DFT results

Calculations on Pt(CH2CHCH2)* → Pt* + CH2CHCH2* on the Si-terminated PtSi(011) surface (b < a < c) with harmonic transition-state theory on r2SCAN+rVV10//rev-vdW-DF2 (remark: the same calculation in rev-vdW-DF2 missed its lab check on barriers) yield a log10 of the forward rate constant in s⁻¹ (200 °C) of 7.2, a log10 of the forward rate constant in s⁻¹ (300 °C) of 8.1, a log10 of the forward rate constant in s⁻¹ (400 °C) of 8.7 and a log10 of the backward rate constant in s⁻¹ (300 °C, per site at unit coverages) of 11.5.
With PBE0-D3(BJ)//ωB97X-D3(BJ), we obtain for gaseous Mo(PH3) (name: (phosphine)molybdenum) (remark: the quintet is spin-contaminated, so the true gap may differ much; a species has a lower, rearranged form) an electronic energy of the quintet relative to the septet of 0.69 eV.
Calculations on a surface Ga atom (bonded to 3 As, and to Cl of the adsorbate; 0.3 Å below the adsorbate-free surface's top heavy atom) beside reacted HCl (split into Cl (on Ga) and H (on As)) on bare GaAs(110) (coverage 0.74 per nm²) with r2SCAN ΔSCF on r2SCAN+rVV10 geometries (remark: its lab check passed, but had no case like this; its calibration, in a metal, may not carry over; other products may be lower) yield a core-level Ga 2p3/2 binding energy (from the vacuum level of the adsorbate-free surface, calibrated to one measured line) of 1121.55 eV.
Calculations on an interstitial H atom near the interface of a Si3N4 layer on Si(001) (0.3 Å into the Si from interface 2, bonded to 1 N at charge +1, bonded to 1 Si at charge -1, Fermi level at the VBM of Si, against H2 molecules) with HSE06 hybrid DFT (remark: one site in one model; not checked against measurements) yield a formation energy (charge +1) of -0.38 eV and a formation energy (charge -1) of 0.79 eV.
With r2SCAN+rVV10, we obtain for the reaction Al-N + HF → Al-F + H-N of one molecule with one Al-N bond in amorphous AlN (at one 2.04 Å bond picked for a low transition state, with the attacked Al bonded to 4 N, and the leaving N to 4 Al at angles of 87°, 114° and 116° to the bond, before the molecule comes) (remark: a learned potential made the glass) a Bader charge of the attacked Al of 2.39 e and a Bader charge of the leaving N of -2.38 e.
With ωB97M-V/SMD//B3LYP-D4 with no outer waters, we obtain for [Au(NH3)(H2O)]⁺(aq) (linear, S = 0) an intrinsic atomic orbital charge on Au of 0.53 e, an intrinsic atomic orbital charge on the ammonia ligand of 0.29 e, an intrinsic atomic orbital charge on the water ligand of 0.18 e and an intrinsic atomic orbital charge on the most positive H of 0.453 e.
With r2SCAN on HSE06 geometries, we obtain for the Si_Hf defect in zircon-type hafnium silicate (charge +2, spin 1, about C1 symmetry, nucleus: O with 1 Si at 1.67 Å and 1 Hf at 2.15 Å, 2.85 Å from the atom with the most spin) (remark: a lower, rearranged state exists) a quadrupole coupling eQVzz/h of ¹⁷O of -9.92 MHz and a net spin on the atom (in its Voronoi cell) of 0.634 electrons.
Calculations on polar orthorhombic (Pca21) Hf0.5Zr0.5O2 with Ga on 6.25% of the cation sites and compensating vacancies on 1.56% of the O sites ((111) film at 0% biaxial strain, one quasi-random Hf15Zr15Ga2O63 cell) with r2SCAN meta-GGA (remark: not checked against measurements) yield a lattice constant a of 5.265 Å, a lattice constant b of 5.038 Å and a lattice constant c of 5.069 Å.
With ωB97M-V//ωB97X-D3(BJ), we obtain for e + InH3(AsH3) → H + InH2(AsH3)+ + 2e (dissociative ionization, gas phase) (remark: not checked against measurements) a thermochemical threshold energy at 0 K of 8.98 eV.
Calculations on HfO2 in the tetragonal P42/nmc phase with 12.5% tellurium substitution on the cation sublattice (fully relaxed, single Hf28Te4O64 SQS) with r2SCAN meta-GGA (remark: the same calculation in r2SCAN+rVV10 missed its lab check; the tetragonal cell is distorted, and is tetragonal only on average) yield a mean static permittivity (at fixed strain) of 35.5, a lowest principal static permittivity (at fixed strain) of 22.1, a middle principal static permittivity (at fixed strain) of 35.8 and a highest principal static permittivity (at fixed strain) of 48.7.
With r2SCAN+rVV10, we obtain for the reaction Mo(NMe2)4 → Mo(NMe2)3* + NMe2* (Mo(NMe2)4 = tetrakis(dimethylamido)molybdenum) on bare TiSi2 (C54) (001) (in-plane cell area 1.57 nm²) (remark: other bonds change too; the slab has a lower form) a Bader charge of the reacting Ti atom at the transition state of 1.39 e, a Bader charge of the reacting Si atom at the transition state of -0.45 e, a Bader charge of the reacting Mo atom at the transition state of 1.26 e and a Bader charge of the reacting N atom at the transition state of -1.23 e.
With ωB97X-D3(BJ), we obtain for gaseous MoHF4 a dipole moment of 0.42 D.
With DFT (PBEsol), we obtain for the band of the O-H stretch of weakly hydrogen-bonded OH bonded to Si (the higher in wavenumber of 2 such; 4 modes per cell) at the reacting site after the step O-H* + MoOCl4 → O-MoOCl3* + HCl on hydroxylated α-cristobalite SiO2(101) (single silanols, 4.9 OH/nm²) (1.6 nm² per periodic cell) (remark: the product may have lower forms) a mean length of the stretching bonds of 0.977 Å.
Calculations on O at the Mo(110)/Si-terminated 3C-SiC(111) coincidence interface (Γ = 1/0.84 atoms/nm², 6:5 interface supercell, twisted by 19.5°, SiC lattice strained 2.3% and 0.2%) with r2SCAN meta-GGA (remark: not checked against measurements; an idealized interface, with no sites tried inside the SiC) yield a free-surface segregation energy from an interstitial site in bulk Mo (negative if bound) (solute on the Mo fracture surface) of -4.29 eV.
Calculations on the gas-phase abstraction Ir(EtCp)(cod) + H → Ir(cyclo[C(CHCH3)CHCHCHCH])(cod) + H2 (cod: 1,5-cyclooctadiene) with PW6B95-D3(BJ)//ωB97X-D3(BJ) (remark: the same calculation in ωB97M-V missed its lab check on transition metals' reaction enthalpies) yield a reaction enthalpy at 298 K of -65.6 kJ/mol.
With r2SCAN with semicore states, we obtain for an O atom (bonded to 1 In and 2 Ga at 1.85 to 2.08 Å) (the higher in coupling of 2 such) in amorphous multicomponent oxide with In, Ga and Zn cations in a mole ratio of 1:4:1 (quenched, defect-free, sample ID 2) (remark: such values missed their lab check; a learned potential made the glass) a quadrupole coupling C_Q of ¹⁷O of 6.70 MHz.
With r2SCAN meta-GGA, we obtain for polar orthorhombic (Pca21) Hf0.5Zr0.5O2 with In on 12.5% of the cation sites and Nb on 12.5% of the cation sites (stress-free, one quasi-random Hf12Zr12In4Nb4O64 cell) (remark: not checked against measurements) a lattice constant a of 5.278 Å, a lattice constant b of 5.036 Å and a lattice constant c of 5.079 Å.
With r2SCAN ΔSCF, we obtain for an Al atom (bonded to 5 O at 1.74 to 2.14 Å; 5.4 Å into the amorphous Al2O3 from the electrode's outer plane) in a stack of amorphous Al2O3 sandwiched between TaN(001) electrodes with 4.8 additional O atoms/nm² (remark: atoms' shifts narrowly missed their lab check; one small model of the interface; the stack has a lower, rebuilt form; the shift's zero is unsure by a few tenths of an eV; the frozen core made Al's shifts 12% off in test molecules) a core-level Al 2p binding-energy shift (relative to the mean line 3 to 5.5 Å from the metal in the amorphous Al2O3) of 0.64 eV.
With r2SCAN-D4/SMD//B3LYP-D4 with 12 explicit outer waters, we obtain for the aqueous-phase ligand exchange [Ag(H2O)4]⁺ + CH2N5⁻ → [Ag(CH2N5)(H2O)] + 3 H2O (ligand, in any protonation state: 5-aminotetrazolate) (remark: the same calculation in ωB97M-V/SMD missed its lab check; the method's mean absolute error on like measurements is 1.9 log units) a log10 of the binding constant at 25 °C of 3.3.
Calculations on the splitting of an adsorbed C2H2 molecule into 2 CH adspecies on Hf/N-terminated HfN(100) with harmonic transition-state theory on r2SCAN+rVV10//rev-vdW-DF2 (remark: the same calculation in rev-vdW-DF2 missed its lab check on barriers; the program warned about an electronic state) yield a log10 of the forward rate constant in s⁻¹ (200 °C) of -14.8, a log10 of the forward rate constant in s⁻¹ (300 °C) of -10.0, a log10 of the forward rate constant in s⁻¹ (400 °C) of -6.6, a log10 of the backward rate constant in s⁻¹ (300 °C, per site at unit coverages) of 3.5 and a log10 of the reaction probability per collision from the gas (300 °C) of -6.8.
Calculations on a free-standing (001) film of 12 cation layers cut from polar orthorhombic (Pca21) HfO2 (polar axis c, with 1 × (F⁻ added on the positive face and O replaced by F on the negative face) per 26 Å² cell) with one-shot HSE06 on r2SCAN+rVV10 orbitals and geometries (remark: not checked against measurements) yield a surface energy (mean of both faces, relative to the crystal and free HF and H2O at 0 K) of 1.09 J/m², an energy relative to the bulk monoclinic (P21/c) phase and free HF and H2O at 0 K of 221.1 meV per cation and an energy of the crystal that it was cut from relative to the bulk monoclinic (P21/c) phase of 71.9 meV per cation.
Calculations on the etch step (*Si)2(*SiH)SiF + HF(g) + H2O(g) → (*Si)(*SiH)SiF2 + *SiH + H2O(g) (HF breaking the Si-Si back bond, with H2O as the proton's relay; biaxially strained by +2%) on H-Si(100) surface (2×1, 1 H on each dimer atom) (A_cell = 1.23 nm²) with r2SCAN+rVV10 yield a length of the new Si-F bond in the product of 1.60 Å and a length of the new Si-H bond in the product of 1.49 Å.
With transition-state theory on rev-vdW-DF2//r2SCAN+rVV10, we obtain for MoCl5 adsorbed on a full inhibitor layer of CF3COOH (bound by CF3COOH + NH2* → C2O2F3* + NH3; 3.4 per nm²), less one molecule per cell, on amorphous Si3N4 with 4.3 NH2 and 4.3 NH per nm² (1.16 nm² cell, gas at 10 Pa) (remark: not checked against measurements; one patch of a glass that a learned potential made; the slab has a lower form; with estimated vibrations) a log10 of the equilibrium fractional coverage by the intact molecule, ignoring reactions (400 °C) of -7.5.
Calculations on a Ga atom (bonded to 4 O; 3.95 Å from the defect) at an O vacancy (charge 0; the missing O was bonded to 2 In and 1 Ga; nearest metals Ga at 1.6 Å, In at 1.7 Å, In at 2.2 Å, Zn at 2.7 Å and Ga at 2.7 Å) in amorphous multicomponent oxide with In, Ga and Zn cations in a mole ratio of 1:3:2 with r2SCAN meta-GGA (remark: such values missed their lab check; a learned potential made the glass) yield a quadrupole coupling C_Q of ⁷¹Ga of 18.1 MHz and a field-gradient asymmetry η of 0.33.
Calculations on AlH(CH3)2Cl on Al-terminated θ-CuAl2(001) with rev-vdW-DF2 (remark: this method missed its lab check; an adsorbate has partly split) yield a formation energy (against Al(s), CH4(g), HCl(g) and H2(g)) of -1.47 eV.
With r2SCAN on r2SCAN+rVV10 geometries, we obtain for a surface Rh atom (bonded to H and 9 Rh, and to C of the adsorbate; 0.1 Å above the adsorbate-free surface's top heavy atom) beside reacted CH2 (split into CH (on Rh) and H (on Rh)) on Rh(111) (clean surface) (at a coverage of 1.01/nm²) (remark: other products may be lower) a Bader charge of Rh (ground state) of 0.11 e and a Bader charge of Rh (with the core hole, counting its charge) of -0.03 e.
With RPBE//r2SCAN+rVV10, we obtain for the reaction Zr(C2H5)3* + F* + Zn(C2H5)2(g) → Zr(C2H5)4* + ZnF(C2H5)(g) at a top Zr atom (originally bonded to already come out onto the surface, 6.4 Å from its site, and has 6 F) on fluorinated m-ZrO2(-111) with 18.0 F/nm² (with surface reconstruction, 1.33 nm² surface cell) (remark: not checked against measurements; includes a rearrangement of the surface; the surface has many rebuilt forms, and lower ones may exist; the surface is metastable, as it has a lower form) a reaction energy of the ligand's uptake of 1.71 eV.
Calculations on w-GaN:Gd with Gd at 16.7% of cation sites (0 GPa, one Ga40Gd8N48 quasirandom supercell, lowest of the unconstrained ferroelectric switching paths found, 48 formula units) with r2SCAN+rVV10 (remark: 4f levels left out) yield a volume per cation site (at the transition state) of 25.15 Å³, a c/a ratio (at the transition state) of 1.606 and a computed band gap (at the transition state) of 1.98 eV.
With r2SCAN meta-GGA, we obtain for interstitial O2 in a-InGaZnO with In:Ga:Zn = 2:1:3 (charge -2, as a peroxide ion, with O bonded to Ga at 2.06 Å, In at 2.21 Å, In at 2.23 Å, and O bonded to Zn at 2.04 Å, In at 2.22 Å, Zn at 2.44 Å) (remark: a learned potential made the glass) a O-O bond length of 1.465 Å, a highest harmonic wavenumber of the defect's atoms, with the host held of 892 cm-1 and a mean Bader charge of that O of -0.72 e.
Calculations on the aqueous cleavage of the Si-N bond of Si(NH2)2(OH)-N(SiH3)2 (a cluster model of silicon nitride) by OH⁻ (3 further explicit waters, etchant at 1 mol/L, an alternative to the lowest path found, associative path) with LC-ωPBE-D3(BJ)/SMD//B3LYP-D4 (remark: this method missed its lab check; ωB97M-V's Si-N barriers are far below those from measured etch rates) yield a Gibbs energy barrier at 25 °C (largest rise from the reactants or any minimum reached first) of 68.7 kJ/mol.
With r2SCAN meta-GGA, we obtain for the 13 O atoms (those within 4 Å of the defect) at interstitial H (charge -1; as H on metal; nearest metals Zn at 1.6 Å, Ga at 2.0 Å, Zn at 3.0 Å, Zn at 3.1 Å and In at 3.2 Å) in amorphous InGaZnO4 of low density (5.53 g/cm³) (remark: not checked against measurements; a learned potential made the glass; usually not the lowest form at this charge; without the cell's charged background, about 0.2 eV higher per unit of positive charge) a mean initial-state O 1s binding-energy shift (relative to the same atoms without the defect) of -0.20 eV.
Calculations on the aqueous cleavage of the Si-F bond of Si(OSiH3)3-F (a cluster model of fluorinated SiO2) by water (helped by HF) (3 further explicit waters, etchant at 1 mol/L, associative path) with DLPNO-CCSD(T)/CBS//B3LYP-D4 plus ωB97M-V/SMD solvation (remark: this method missed its lab check) yield a Gibbs energy of the reactant complex relative to the separated reactants (25 °C) of 32.1 kJ/mol, a Gibbs energy of the intermediate relative to the separated reactants (adduct, 25 °C) of 83.0 kJ/mol, a Gibbs energy of the second transition state relative to the separated reactants (Si-F breaks, 25 °C) of 98.3 kJ/mol and a Gibbs energy of the product complex relative to the separated reactants (25 °C) of 55.8 kJ/mol.